PBEsol predicts that Y-doped tetragonal (P42/nmc) Hf$_{0.5}$Zr$_{0.5}$O$_{2}$ with Y on 6.25% of cation sites and compensating vacancies on 1.56% of O sites (on a (111) polar-phase template at -1% epitaxial strain, in its own energetically favored orientation, one Hf$_{15}$Zr$_{15}$Y$_{2}$O$_{63}$ quasirandom configuration) (remark: the same calculation in r2SCAN+rVV10 missed its lab check; the tetragonal cell is distorted, and is tetragonal only on average) has a mean static permittivity (at fixed strain) of 33.2, a static permittivity normal to the film (at fixed strain, with its fourfold axis at about 55° to the film's normal) of 32.4, a lowest principal static permittivity (at fixed strain) of 22.2, a middle principal static permittivity (at fixed strain) of 36.0 and a highest principal static permittivity (at fixed strain) of 41.5.
r2SCAN+rVV10 with PBEsol's Born charges and ε∞ gives rutile-type TiO$_{2}$ with 1 substitutional Mg on the Ti sublattice and 1 vacancy on the O sublattice per 8-formula-unit cell (lowest-energy config. found, (110) film strained to match RuO$_{2}$, s.g. P1, ideal rutile axes a ≤ b, monodomain, 0 K, const. strain) (remark: this method missed its lab check; for one orientation of the dopants; the cell is polar, so this may be a frozen ferroelectric's response; undoped rutile TiO2 comes out much too soft) a mean static permittivity of 126, a static permittivity normal to the film of 96.6, a static permittivity along a of 97.5, a static permittivity along b of 91.6 and a static permittivity along c of 190.
PBEsol predicts that N-substituted m-phase Hf$_{0.5}$Zr$_{0.5}$O$_{2}$ (P21/c) with an anion-site N fraction of 3.12% and a compensating O-vacancy fraction of 1.56% (on a (001) polar-phase template at 0% epitaxial strain, in its own energetically favored orientation, one Hf$_{16}$Zr$_{16}$O$_{61}$N$_{2}$ quasirandom configuration) (remark: not checked against measurements) has a mean static permittivity (at fixed strain) of 19.3, a static permittivity normal to the film (at fixed strain, with its long axis along the film's normal and its twofold axis in the film's plane) of 16.6, a mean optical permittivity of 5.23, a lowest principal static permittivity (at fixed strain) of 16.3, a middle principal static permittivity (at fixed strain) of 20.7 and a highest principal static permittivity (at fixed strain) of 21.1.
r2SCAN+rVV10 predicts that Si-doped t-ZrO$_{2}$ (P42/nmc) with 3.12% cation substitution and 3.12% of O sites vacant, the vacancies left uncompensated (no applied stress, one SQS realization with cell contents Zr$_{31}$SiO$_{62}$) (remark: this method missed its lab check) has a mean static permittivity (at fixed strain) of 39.7, a lowest principal static permittivity (at fixed strain) of 20.7, a middle principal static permittivity (at fixed strain) of 48.8 and a highest principal static permittivity (at fixed strain) of 49.7.